Relaxed structures from a DFT study of interstitial He at the coherent twin boundary on (111) in Al (Fm-3m)

They can include metastable forms, forms that only their symmetry keeps from distorting, and reference structures, such as a clean host or a free molecule. Many lattices were held, and may come from another functional. Learned potentials proposed many of the starting structures, and made any amorphous part.

A periodic cell with the fault and a point defect at one site (192 Al and 1 He atoms), relaxed in r2SCAN:
193
Lattice="8.4618 -4.8854 0 0 9.7708 0 0 0 36.9409" pbc="T T T"
Al 5.643 -3.253 2.272
Al 1.412 -0.811 2.271
Al 4.232 -0.811 2.271
Al 7.053 -0.81 2.271
Al 0.002 1.632 2.271
Al 2.822 1.632 2.275
Al 5.643 1.632 2.271
Al 1.412 4.075 2.271
Al 4.233 4.075 2.271
Al 7.053 4.075 2.271
Al 0.002 6.517 2.272
Al 2.822 6.517 2.271
Al 7.054 -4.067 4.573
Al 2.822 -1.625 4.572
Al 5.642 -1.625 4.573
Al 1.411 0.818 4.573
Al 4.233 0.818 4.573
Al 7.052 0.818 4.573
Al 0.001 3.261 4.572
Al 2.822 3.261 4.573
Al 5.643 3.261 4.572
Al 1.412 5.703 4.573
Al 4.232 5.703 4.573
Al 0.002 8.146 4.573
Al 4.232 -2.439 6.868
Al 7.053 -2.439 6.868
Al 0.002 0.004 6.87
Al 2.822 0.003 6.868
Al 5.642 0.004 6.87
Al 1.411 2.447 6.868
Al 4.233 2.447 6.868
Al 7.053 2.447 6.868
Al 0.001 4.889 6.868
Al 2.822 4.888 6.87
Al 5.643 4.889 6.868
Al 1.412 7.332 6.868
Al 5.643 -3.253 9.187
Al 1.411 -0.81 9.187
Al 4.233 -0.81 9.187
Al 7.053 -0.811 9.186
Al 0.002 1.631 9.187
Al 2.822 1.632 9.187
Al 5.643 1.631 9.187
Al 1.412 4.075 9.187
Al 4.232 4.075 9.187
Al 7.053 4.074 9.186
Al 0.002 6.517 9.187
Al 2.822 6.518 9.186
Al 4.232 -2.439 11.506
Al 7.053 -2.439 11.506
Al 0.002 0.004 11.504
Al 2.822 0.003 11.506
Al 5.642 0.004 11.504
Al 1.411 2.446 11.506
Al 4.233 2.446 11.506
Al 7.053 2.447 11.506
Al 0.001 4.889 11.506
Al 2.822 4.889 11.504
Al 5.643 4.889 11.506
Al 1.412 7.332 11.506
Al 7.054 -4.067 13.803
Al 2.822 -1.625 13.804
Al 5.642 -1.625 13.803
Al 1.411 0.818 13.803
Al 4.233 0.818 13.803
Al 7.052 0.818 13.803
Al 0.001 3.261 13.804
Al 2.822 3.261 13.803
Al 5.643 3.261 13.804
Al 1.412 5.703 13.803
Al 4.232 5.703 13.803
Al 0.002 8.146 13.803
Al 5.643 -3.253 16.105
Al 1.412 -0.811 16.107
Al 4.232 -0.811 16.107
Al 7.053 -0.811 16.106
Al 0.002 1.632 16.107
Al 2.822 1.632 16.103
Al 5.643 1.632 16.107
Al 1.412 4.075 16.107
Al 4.233 4.075 16.107
Al 7.053 4.075 16.106
Al 0.002 6.517 16.105
Al 2.822 6.517 16.106
Al 4.232 -2.439 18.407
Al 7.053 -2.439 18.407
Al 0.002 0.004 18.407
Al 2.822 0.004 18.408
Al 5.642 0.004 18.407
Al 1.412 2.446 18.408
Al 4.232 2.446 18.408
Al 7.053 2.446 18.407
Al 0.001 4.889 18.407
Al 2.822 4.888 18.407
Al 5.643 4.889 18.407
Al 1.412 7.332 18.407
Al 7.054 -4.067 20.712
Al 2.822 -1.622 20.706
Al 5.641 -1.625 20.712
Al 1.412 0.818 20.714
Al 4.233 0.818 20.714
Al 7.052 0.819 20.712
Al 0.004 3.259 20.706
Al 2.822 3.261 20.714
Al 5.64 3.259 20.706
Al 1.411 5.702 20.712
Al 4.233 5.702 20.712
Al 0.003 8.146 20.712
Al 5.643 -3.253 23.018
Al 1.412 -0.807 23.019
Al 4.232 -0.807 23.019
Al 7.066 -0.818 23.008
Al 0.005 1.63 23.019
Al 2.822 1.632 23.024
Al 5.639 1.63 23.019
Al 1.415 4.073 23.019
Al 4.229 4.073 23.019
Al 7.04 4.067 23.008
Al 0.002 6.517 23.018
Al 2.822 6.532 23.008
Al 7.07 -2.457 25.318
Al 4.239 -2.416 25.318
Al 2.822 0.009 25.346
Al 5.687 -0.022 25.288
Al 1.417 2.443 25.346
Al 4.227 2.443 25.346
Al 7.036 2.429 25.318
Al 0.025 4.883 25.318
Al 2.822 4.94 25.288
Al 5.619 4.883 25.318
Al 8.419 4.864 25.288
Al 1.405 7.355 25.318
He 2.822 1.632 27.635
Al 5.745 -1.691 27.662
Al 2.822 -1.544 27.661
Al 1.088 0.631 27.671
Al 4.556 0.631 27.671
Al 7.161 0.762 27.662
Al 0.071 3.22 27.661
Al 5.573 3.22 27.661
Al 8.361 3.195 27.662
Al 2.822 3.634 27.671
Al 6.945 5.648 27.662
Al 1.406 5.825 27.662
Al 4.238 5.825 27.662
Al 7.072 -2.457 30.006
Al 4.239 -2.414 30.006
Al 2.822 0.012 29.973
Al 5.691 -0.024 30.042
Al 1.419 2.442 29.973
Al 4.225 2.442 29.973
Al 7.034 2.428 30.006
Al 0.027 4.882 30.006
Al 2.822 4.944 30.042
Al 5.618 4.882 30.006
Al 8.415 4.861 30.042
Al 1.405 7.357 30.006
Al 5.643 -3.253 32.307
Al 1.413 -0.806 32.306
Al 4.232 -0.806 32.306
Al 7.067 -0.819 32.318
Al 0.006 1.631 32.306
Al 2.822 1.632 32.296
Al 5.639 1.631 32.306
Al 1.415 4.072 32.306
Al 4.229 4.072 32.306
Al 7.039 4.067 32.318
Al 0.002 6.517 32.307
Al 2.822 6.534 32.318
Al 7.054 -4.066 34.611
Al 2.822 -1.622 34.618
Al 5.641 -1.625 34.611
Al 1.412 0.818 34.609
Al 4.232 0.818 34.609
Al 7.052 0.819 34.611
Al 0.004 3.259 34.618
Al 2.822 3.26 34.609
Al 5.64 3.259 34.618
Al 1.411 5.702 34.611
Al 4.233 5.702 34.611
Al 0.003 8.146 34.611
Al 4.232 -2.439 36.913
Al 7.053 -2.439 36.913
Al 0.002 0.004 36.913
Al 2.822 0.004 36.913
Al 5.642 0.004 36.913
Al 1.412 2.446 36.913
Al 4.232 2.446 36.913
Al 7.053 2.446 36.913
Al 0.001 4.889 36.913
Al 2.822 4.888 36.913
Al 5.643 4.889 36.913
Al 1.412 7.331 36.913

A periodic cell with the fault and a point defect at one site (192 Al and 1 He atoms), relaxed in r2SCAN:
193
Lattice="8.4618 -4.8854 0 0 9.7708 0 0 0 36.9409" pbc="T T T"
Al 7.052 -2.44 -0.001
Al 4.23 2.445 -0.001
Al 1.41 7.332 -0.001
Al 5.641 -3.254 2.29
Al 1.41 -0.811 2.291
Al 4.23 -0.811 2.289
Al 7.051 -0.811 2.29
Al 0 1.631 2.291
Al 2.82 1.631 2.291
Al 5.642 1.631 2.29
Al 1.41 4.073 2.289
Al 4.231 4.075 2.29
Al 7.052 4.075 2.289
Al 0 6.517 2.29
Al 2.821 6.517 2.29
Al 7.052 -4.068 4.586
Al 2.821 -1.625 4.586
Al 5.641 -1.625 4.586
Al 1.41 0.817 4.589
Al 4.231 0.817 4.586
Al 7.051 0.817 4.586
Al 0 3.26 4.586
Al 2.82 3.26 4.586
Al 5.641 3.26 4.586
Al 1.41 5.702 4.586
Al 4.231 5.703 4.586
Al 0 8.146 4.586
Al 4.231 -2.439 6.877
Al 7.052 -2.44 6.875
Al -0.001 0.003 6.876
Al 2.821 0.003 6.876
Al 5.641 0.002 6.877
Al 1.41 2.447 6.876
Al 4.231 2.446 6.875
Al 7.051 2.446 6.877
Al 0.001 4.889 6.877
Al 2.82 4.889 6.877
Al 5.641 4.888 6.877
Al 1.41 7.332 6.875
Al 5.642 -3.254 9.189
Al 1.41 -0.812 9.188
Al 4.23 -0.811 9.189
Al 7.052 -0.812 9.189
Al -0.001 1.632 9.188
Al 2.821 1.632 9.188
Al 5.641 1.632 9.189
Al 1.41 4.074 9.189
Al 4.231 4.074 9.189
Al 7.052 4.074 9.189
Al 0 6.517 9.189
Al 2.82 6.517 9.189
Al 4.231 -2.439 11.5
Al 7.051 -2.44 11.502
Al 0 0.003 11.502
Al 2.821 0.003 11.502
Al 5.641 0.003 11.5
Al 1.41 2.446 11.502
Al 4.231 2.446 11.502
Al 7.052 2.446 11.5
Al 0 4.888 11.5
Al 2.821 4.888 11.5
Al 5.641 4.889 11.5
Al 1.41 7.331 11.502
Al 7.05 -4.069 13.793
Al 2.822 -1.626 13.793
Al 5.642 -1.626 13.794
Al 1.41 0.817 13.792
Al 4.232 0.817 13.793
Al 7.051 0.817 13.792
Al 0 3.261 13.793
Al 2.821 3.261 13.793
Al 5.641 3.26 13.794
Al 8.461 3.259 13.793
Al 1.41 5.703 13.794
Al 4.231 5.703 13.792
Al 5.64 -3.254 16.09
Al 1.41 -0.812 16.088
Al 4.232 -0.812 16.092
Al 7.051 -0.81 16.09
Al -0.001 1.632 16.088
Al 2.821 1.632 16.088
Al 5.643 1.631 16.09
Al 8.461 1.63 16.09
Al 1.41 4.075 16.092
Al 4.231 4.076 16.09
Al 7.051 4.074 16.092
Al 2.822 6.516 16.09
Al 4.229 -2.441 18.388
Al 7.053 -2.441 18.379
Al 0 0.003 18.389
Al 2.821 0.003 18.389
Al 5.641 0.005 18.388
Al 8.46 0.002 18.388
Al 1.41 2.446 18.389
Al 4.229 2.445 18.379
Al 7.053 2.445 18.388
Al 2.823 4.888 18.388
Al 5.641 4.891 18.388
Al 1.41 7.333 18.379
Al 7.053 -4.066 20.684
Al 2.818 -1.626 20.684
Al 5.661 -1.637 20.667
Al 8.46 -1.627 20.684
Al 1.41 0.817 20.71
Al 4.23 0.82 20.684
Al 7.051 0.817 20.699
Al 5.621 3.249 20.667
Al 2.822 3.258 20.684
Al 1.41 5.726 20.667
Al 4.231 5.703 20.699
Al 0.003 8.145 20.684
Al 4.303 -0.853 22.919
Al 6.98 4.033 22.919
Al 1.41 4.157 22.919
Al 1.41 -0.796 23.018
Al 7.086 -0.823 23.01
Al 0.013 1.624 23.018
Al 2.807 1.624 23.018
Al 5.614 1.608 23.01
Al 8.455 1.667 23.01
Al 4.197 4.062 23.01
Al 5.669 6.493 23.01
Al 2.827 6.553 23.01
Al 3.096 -0.156 25.16
Al 1.41 2.764 25.16
Al 8.186 4.729 25.16
Al 4.325 -2.492 25.327
Al 7.125 -2.482 25.341
Al 5.734 -0.052 25.327
Al 4.157 2.403 25.341
Al 6.957 2.393 25.327
Al 5.549 4.833 25.327
Al 0.002 4.996 25.327
Al 2.819 4.996 25.327
Al 1.41 7.416 25.341
He 1.41 0.817 26.156
Al 7.09 -4.086 27.658
Al 2.817 -1.582 27.658
Al 5.662 -1.637 27.672
Al 4.192 0.799 27.658
Al 7.051 0.817 27.679
Al 0.035 3.235 27.658
Al 2.785 3.235 27.658
Al 5.621 3.248 27.672
Al 1.41 5.726 27.672
Al 4.231 5.703 27.679
Al 0.004 8.188 27.658
Al 1.41 0.817 28.159
Al 4.237 -2.44 30.004
Al 7.059 -2.444 30.002
Al 5.645 -0.002 30.004
Al 4.223 2.441 30.002
Al 7.045 2.445 30.004
Al 0.002 4.895 30.004
Al 2.818 4.895 30.004
Al 5.637 4.883 30.004
Al 1.41 7.34 30.002
Al 2.876 -0.029 30.153
Al 1.41 2.51 30.153
Al 8.407 4.857 30.153
Al 5.643 -3.258 32.318
Al 7.056 -0.811 32.318
Al 5.639 1.627 32.318
Al 8.459 1.636 32.318
Al 4.226 4.075 32.318
Al 2.823 6.521 32.318
Al 8.449 -3.246 32.367
Al 4.259 -0.827 32.363
Al 2.834 1.639 32.367
Al 1.41 4.106 32.363
Al 7.024 4.058 32.363
Al 1.41 8.945 32.367
Al 2.825 -1.63 34.643
Al 5.65 -1.631 34.641
Al 8.46 -1.619 34.643
Al 1.41 0.817 34.641
Al 4.237 0.815 34.643
Al 7.051 0.817 34.631
Al 2.822 3.267 34.643
Al 5.632 3.255 34.641
Al 8.457 3.255 34.643
Al 1.41 5.713 34.641
Al 4.231 5.703 34.631
Al 7.045 5.701 34.643
Al 8.461 -4.883 36.936
Al 4.233 -2.441 36.936
Al 2.822 0.003 36.936
Al 5.643 0.002 36.936
Al 1.41 2.447 36.936
Al 7.05 2.444 36.936
Al -0.001 4.891 36.936
Al 2.821 4.891 36.936
Al 5.639 4.888 36.936

A periodic cell with the fault and a point defect at one site (192 Al and 1 He atoms), relaxed in r2SCAN:
193
Lattice="8.4618 -4.8854 0 0 9.7708 0 0 0 36.9409" pbc="T T T"
Al 8.46 -3.246 2.162
Al 4.227 -0.811 2.218
Al 7.044 -0.822 2.218
Al 2.85 1.643 2.17
Al 5.645 1.623 2.218
Al 8.46 1.588 2.169
Al 1.413 4.063 2.218
Al 4.23 4.074 2.218
Al 7.037 4.06 2.162
Al 2.812 6.508 2.218
Al 5.607 6.529 2.169
Al 1.421 8.946 2.162
Al 1.479 0.852 4.371
Al 8.461 3.17 4.368
Al 6.978 5.739 4.368
Al 5.633 -1.627 4.544
Al 8.46 -1.633 4.535
Al 4.236 0.815 4.544
Al 7.05 0.803 4.544
Al 2.826 3.258 4.544
Al 5.642 3.255 4.536
Al 1.41 5.689 4.544
Al 4.222 5.7 4.544
Al 2.818 8.14 4.535
Al 8.455 4.879 6.295
Al 7.08 -2.472 6.868
Al 2.783 -0.013 6.867
Al 5.641 -0.002 6.857
Al 1.382 2.413 6.867
Al 4.213 2.43 6.862
Al 7.062 2.478 6.868
Al 0 4.906 6.862
Al 2.821 4.883 6.857
Al 5.679 4.874 6.868
Al 4.251 7.315 6.862
Al 1.401 7.364 6.868
He 0.021 0.01 8.068
Al 5.689 -3.284 9.212
Al 4.285 -0.846 9.203
Al 7.053 -0.753 9.203
Al 2.774 1.6 9.211
Al 5.59 1.599 9.202
Al 4.182 4.038 9.202
Al 1.412 4.131 9.203
Al 2.876 6.482 9.203
Al 0.002 6.565 9.212
Al 8.461 -3.051 9.377
Al 6.881 3.971 9.371
Al 1.59 8.849 9.377
Al 4.237 -2.446 11.547
Al 0.003 0 11.503
Al 4.23 2.44 11.547
Al 0.002 4.888 11.547
Al 7.03 -2.423 11.594
Al 2.852 0.009 11.593
Al 5.644 0 11.55
Al 7.048 2.413 11.591
Al 1.436 2.462 11.593
Al 2.824 4.884 11.55
Al 5.616 4.894 11.591
Al 1.418 7.296 11.594
Al 7.06 -4.075 13.854
Al 2.826 -1.631 13.862
Al 5.636 -1.627 13.871
Al 1.407 0.81 13.854
Al 4.239 0.818 13.87
Al 7.055 0.807 13.87
Al 0.002 3.26 13.862
Al 2.83 3.258 13.87
Al 5.64 3.254 13.861
Al 1.411 5.691 13.871
Al 4.228 5.703 13.87
Al 0.002 8.148 13.854
Al 5.644 -3.258 16.157
Al 1.413 -0.816 16.156
Al 4.232 -0.815 16.163
Al 7.054 -0.816 16.163
Al 0.002 1.629 16.156
Al 2.822 1.627 16.157
Al 5.644 1.628 16.163
Al 1.412 4.069 16.163
Al 4.234 4.07 16.163
Al 7.052 4.069 16.156
Al 0.002 6.514 16.157
Al 2.822 6.514 16.163
Al 4.232 -2.444 18.454
Al 7.052 -2.444 18.455
Al 0.001 -0.001 18.453
Al 2.822 -0.001 18.455
Al 5.642 -0.001 18.454
Al 1.412 2.441 18.455
Al 4.232 2.441 18.454
Al 7.053 2.441 18.455
Al 0.001 4.884 18.454
Al 2.822 4.884 18.454
Al 5.642 4.884 18.455
Al 1.411 7.326 18.455
Al 5.641 -1.63 20.746
Al 1.411 0.812 20.747
Al 4.231 0.812 20.746
Al 7.051 0.812 20.746
Al 0 3.255 20.746
Al 2.821 3.255 20.746
Al 5.641 3.255 20.746
Al 1.411 5.697 20.746
Al 4.231 5.697 20.746
Al 7.051 5.698 20.747
Al 0 8.14 20.747
Al 2.821 8.14 20.746
Al 8.461 -3.26 23.041
Al 4.23 -0.818 23.042
Al 7.051 -0.817 23.042
Al 2.82 1.626 23.041
Al 5.639 1.626 23.042
Al 8.46 1.625 23.041
Al 1.408 4.069 23.042
Al 4.23 4.067 23.042
Al 7.05 4.068 23.041
Al 2.82 6.511 23.042
Al 5.64 6.511 23.041
Al 1.409 8.954 23.041
Al 7.049 -2.447 25.331
Al 2.818 -0.003 25.331
Al 5.639 -0.004 25.331
Al 8.459 -0.004 25.331
Al 1.408 2.439 25.331
Al 4.228 2.439 25.331
Al 7.049 2.439 25.331
Al 2.818 4.882 25.331
Al 5.639 4.882 25.331
Al 8.459 4.882 25.332
Al 1.408 7.325 25.331
Al 4.228 7.324 25.331
Al 5.637 -1.633 27.642
Al 8.459 -1.631 27.643
Al 1.409 0.811 27.643
Al 4.228 0.811 27.642
Al 7.049 0.81 27.642
Al 2.818 3.253 27.642
Al 5.637 3.253 27.643
Al 8.459 3.251 27.643
Al 1.407 5.695 27.642
Al 4.228 5.697 27.642
Al 7.047 5.697 27.643
Al 2.818 8.138 27.643
Al 7.048 -2.446 29.954
Al 2.818 -0.004 29.954
Al 5.638 -0.004 29.953
Al 8.458 -0.004 29.955
Al 1.407 2.439 29.954
Al 4.227 2.438 29.955
Al 7.048 2.438 29.954
Al 2.817 4.881 29.953
Al 5.637 4.881 29.954
Al 8.458 4.881 29.952
Al 1.407 7.324 29.954
Al 4.228 7.324 29.955
Al 8.458 -3.262 32.243
Al 4.227 -0.818 32.245
Al 7.048 -0.819 32.245
Al 2.816 1.624 32.246
Al 5.638 1.624 32.245
Al 8.458 1.625 32.246
Al 1.407 4.067 32.245
Al 4.227 4.067 32.245
Al 7.048 4.067 32.243
Al 2.817 6.509 32.245
Al 5.638 6.509 32.246
Al 1.406 8.953 32.243
Al 5.636 -1.631 34.542
Al 8.458 -1.634 34.539
Al 1.408 0.811 34.542
Al 4.23 0.811 34.542
Al 7.048 0.808 34.542
Al 2.819 3.254 34.542
Al 5.639 3.254 34.539
Al 8.458 3.251 34.542
Al 1.407 5.693 34.542
Al 4.225 5.697 34.542
Al 7.047 5.696 34.542
Al 2.816 8.139 34.539
Al 7.043 -2.442 36.832
Al 2.824 -0.001 36.832
Al 5.639 -0.004 36.846
Al 8.459 -0.016 36.835
Al 1.413 2.443 36.832
Al 4.239 2.445 36.836
Al 7.048 2.432 36.832
Al 2.818 4.882 36.846
Al 5.632 4.885 36.832
Al 8.459 4.882 36.83
Al 1.408 7.317 36.832
Al 4.218 7.331 36.835

A periodic cell with the fault and a point defect at one site (192 Al and 1 He atoms), relaxed in r2SCAN:
193
Lattice="8.4618 -4.8854 0 0 9.7708 0 0 0 36.9409" pbc="T T T"
Al 5.639 -3.254 2.272
Al 8.46 -3.254 2.272
Al 1.408 -0.812 2.273
Al 4.229 -0.812 2.273
Al 7.049 -0.812 2.272
Al 2.818 1.632 2.273
Al 5.639 1.631 2.272
Al 8.46 1.632 2.272
Al 1.408 4.074 2.272
Al 4.228 4.074 2.272
Al 7.05 4.074 2.272
Al 2.818 6.517 2.272
Al 7.05 -4.068 4.569
Al 2.819 -1.626 4.568
Al 5.639 -1.626 4.569
Al 8.46 -1.626 4.569
Al 1.408 0.817 4.568
Al 4.229 0.817 4.568
Al 7.049 0.817 4.569
Al 2.819 3.26 4.569
Al 5.639 3.26 4.569
Al 8.46 3.26 4.569
Al 1.409 5.703 4.569
Al 4.229 5.703 4.569
Al 8.461 -4.882 6.861
Al 4.229 -2.439 6.861
Al 7.05 -2.44 6.861
Al 2.819 0.003 6.86
Al 5.639 0.003 6.861
Al 8.46 0.003 6.861
Al 1.409 2.445 6.861
Al 4.229 2.446 6.861
Al 7.05 2.446 6.861
Al 2.819 4.888 6.861
Al 5.64 4.889 6.861
Al 1.409 7.332 6.861
Al 5.641 -3.253 9.172
Al 1.409 -0.811 9.173
Al 4.23 -0.811 9.173
Al 7.051 -0.81 9.172
Al -0.001 1.632 9.173
Al 2.82 1.632 9.173
Al 5.641 1.632 9.173
Al 1.41 4.075 9.172
Al 4.23 4.075 9.172
Al 7.051 4.075 9.172
Al -0.001 6.517 9.172
Al 2.82 6.517 9.173
Al 4.233 -2.439 11.485
Al 7.053 -2.438 11.485
Al 0 0.004 11.485
Al 2.821 0.005 11.483
Al 5.643 0.004 11.485
Al 1.411 2.449 11.485
Al 4.232 2.448 11.485
Al 7.052 2.447 11.485
Al 0.001 4.89 11.485
Al 2.821 4.89 11.485
Al 5.642 4.89 11.485
Al 1.41 7.332 11.485
Al 7.051 -4.066 13.777
Al 2.822 -1.624 13.775
Al 5.643 -1.624 13.78
Al 1.411 0.82 13.775
Al 4.233 0.82 13.776
Al 7.055 0.819 13.777
Al 0 3.263 13.777
Al 2.822 3.262 13.78
Al 5.644 3.263 13.777
Al 1.411 5.703 13.777
Al 4.233 5.703 13.777
Al 0.001 8.147 13.78
Al 5.641 -3.253 16.079
Al 1.413 -0.809 16.08
Al 4.232 -0.809 16.08
Al 7.054 -0.807 16.079
Al 0.004 1.633 16.07
Al 2.823 1.633 16.08
Al 5.641 1.633 16.07
Al 1.41 4.075 16.079
Al 4.235 4.075 16.079
Al 7.054 4.079 16.079
Al 0.004 6.518 16.079
Al 2.823 6.521 16.07
Al 4.229 -2.437 18.373
Al 7.073 -2.45 18.356
Al 0.003 0.006 18.373
Al 2.822 0.005 18.401
Al 5.64 0.006 18.373
Al 1.411 2.445 18.373
Al 4.232 2.445 18.373
Al 7.032 2.436 18.355
Al 0.001 4.89 18.387
Al 2.821 4.914 18.356
Al 5.642 4.89 18.387
Al 1.414 7.334 18.373
Al 5.709 -1.663 20.612
Al 8.393 3.221 20.611
Al 2.821 3.34 20.612
Al 2.821 -1.609 20.708
Al 1.424 0.811 20.708
Al 4.219 0.811 20.707
Al 7.027 0.797 20.693
Al 0.031 3.25 20.694
Al 5.611 3.251 20.693
Al 1.405 5.736 20.694
Al 4.237 5.736 20.694
Al 7.077 5.683 20.694
Al 4.504 -0.967 22.856
Al 2.822 1.948 22.856
Al 1.135 8.802 22.854
Al 5.729 -3.304 23.018
Al 7.14 -0.861 23.018
Al 0.067 1.594 23.025
Al 5.574 1.594 23.025
Al 8.373 1.58 23.018
Al 6.962 4.025 23.018
Al 1.41 4.177 23.018
Al 4.231 4.178 23.018
Al 2.82 6.596 23.025
He 2.814 0 23.825
Al 7.075 -2.453 25.339
Al 4.222 -2.399 25.324
Al 0.038 -0.01 25.324
Al 5.602 -0.009 25.324
Al 1.44 2.42 25.324
Al 4.2 2.42 25.324
Al 7.027 2.433 25.339
Al -0.001 4.889 25.347
Al 2.82 4.917 25.339
Al 5.64 4.889 25.347
Al 1.417 7.372 25.324
Al 2.821 0.004 25.836
Al 5.64 -1.626 27.677
Al 8.459 -1.622 27.671
Al 7.053 0.816 27.67
Al 2.818 3.261 27.677
Al 5.64 3.264 27.67
Al 8.458 3.259 27.677
Al 1.405 5.7 27.67
Al 4.232 5.7 27.671
Al 7.046 5.701 27.67
Al 1.349 0.851 27.819
Al 4.288 0.852 27.82
Al 2.818 8.078 27.819
Al 4.248 -2.45 30.042
Al 7.056 -2.444 30.007
Al 5.657 -0.011 30.042
Al 8.459 0.002 30.006
Al 7.041 2.441 30.006
Al 1.409 2.468 30.042
Al 4.226 2.468 30.042
Al 2.818 4.896 30.007
Al 5.638 4.888 30.006
Al 8.44 4.875 30.042
Al 1.386 7.321 30.042
Al 2.818 0.002 30.073
Al 5.645 -3.258 32.324
Al 8.46 -3.255 32.322
Al 4.234 -0.815 32.331
Al 7.055 -0.816 32.324
Al 2.817 1.638 32.331
Al 5.637 1.63 32.323
Al 8.452 1.627 32.324
Al 1.407 4.081 32.324
Al 4.227 4.081 32.324
Al 7.042 4.069 32.324
Al 2.818 6.517 32.322
Al 1.401 8.955 32.331
Al 7.049 -4.07 34.624
Al 2.818 -1.627 34.623
Al 5.641 -1.627 34.625
Al 8.46 -1.626 34.624
Al 1.407 0.817 34.623
Al 4.228 0.817 34.623
Al 7.047 0.815 34.624
Al 2.818 3.262 34.625
Al 5.636 3.259 34.624
Al 8.456 3.258 34.625
Al 1.407 5.704 34.624
Al 4.228 5.703 34.624
Al 8.459 -4.883 36.919
Al 4.228 -2.44 36.919
Al 7.049 -2.441 36.919
Al 2.818 0.002 36.922
Al 5.638 0.003 36.919
Al 8.459 0.002 36.918
Al 1.407 2.445 36.919
Al 4.228 2.445 36.919
Al 7.048 2.445 36.919
Al 2.818 4.888 36.919
Al 5.638 4.888 36.918
Al 1.407 7.331 36.919
